First-principles data

According to DFT (LDA), ilmenite CdTiO$_3$ (+2% biaxial strain parallel to (0001)) has a strain-induced change in total energy of 10.09 meV atom⁻¹ and an average of the two in-plane principal stresses (tension taken as positive) of 6.968 GPa.

According to DFT (PBEsol), trigonal Ni$_2$In$_3$ (P-3m1) (under an applied pressure of 8 GPa) has a ΔV/V of -6.003 %.